{"compound": "Ho2Ir3Ru", "space_group": "P63/mmc", "method": "r2SCAN, with independent particles", "optical constant k of the film at 365 nm": 3.16, "n_film(365 nm)": 2.48}
{"compound": "Y2CH", "space_group": "R-3m", "method": "r2SCAN, with independent particles", "optical constant k of the film at 365 nm": 1.75, "n_film(365 nm)": 2.52}
{"compound": "AlFe2Mo", "space_group": "Fm-3m", "method": "r2SCAN, with independent particles", "optical constant k of the film at 365 nm": 3.69, "n_film(365 nm)": 2.75}
{"compound": "SbSiTe3", "space_group": "R-3", "method": "r2SCAN with the gap of HSE06, with independent particles", "optical constant k of the film at 365 nm": 3.59, "n_film(365 nm)": 2.91}
{"compound": "Ba2CoO4", "space_group": "Pnma", "method": "r2SCAN with the gap of HSE06, with independent particles", "optical constant k of the film at 365 nm": 0.19, "n_film(365 nm)": 2.35}
{"compound": "Cu6LaSi2", "space_group": "P4/mmm", "method": "r2SCAN, with independent particles", "optical constant k of the film at 365 nm": 2.40, "n_film(365 nm)": 1.83}
{"compound": "Co2GeZn", "space_group": "Fm-3m", "method": "r2SCAN, with independent particles", "optical constant k of the film at 365 nm": 1.53, "n_film(365 nm)": 2.31}
{"compound": "HfO4V", "space_group": "P2/c", "method": "r2SCAN+U with the gap of HSE06, with independent particles", "optical constant k of the film at 365 nm": 0.03, "n_film(365 nm)": 2.46}
{"compound": "Al2LaZn9", "space_group": "I41/amd", "method": "r2SCAN, with independent particles", "optical constant k of the film at 365 nm": 3.98, "n_film(365 nm)": 1.68}
{"compound": "Al3Ge2NiSc3", "space_group": "P-62m", "method": "r2SCAN, with independent particles", "optical constant k of the film at 365 nm": 2.75, "n_film(365 nm)": 3.12}
{"compound": "Y4Ag3In", "space_group": "R-3m", "method": "r2SCAN, with independent particles", "optical constant k of the film at 365 nm": 2.16, "n_film(365 nm)": 2.18}
{"compound": "P4SSc5", "space_group": "I4/m", "method": "r2SCAN, with independent particles", "optical constant k of the film at 365 nm": 1.89, "n_film(365 nm)": 2.85}